{"formula": "LaNiGe", "sg": "P4/nmm", "xc": "r²SCAN", "net moment [μB/atom]": 0.0}
{"formula": "NaLi₅Ga₈Sb₂Te₁₂", "sg": "P1", "xc": "derived from HSE06, and from the study of doping limits (r2SCAN, against HSE06's band edges)", "span between the two doping limits [eV]": 0.58}